Simulation summary

When Fe2Mg2SiO7 in P-421m is calculated with DFT-r2SCAN, the largest local spin magnetic moment μ_spin is 3.980 Bohr magnetons.
When Ga4TeSe2S in R3m (-2.4% biaxial strain in the (0001) plane) is calculated with PBE+D3, the calculated band-gap energy is 0.5 eV.
When rhombohedral perovskite AlBiO3 (initial space group R3c) is calculated with DFT-PBEsol, the V/N is 11 A^3/atom.
When Sn6PdAu5 in P-3m1 is calculated with vdW-DF, the V/N is 25 A^3/atom.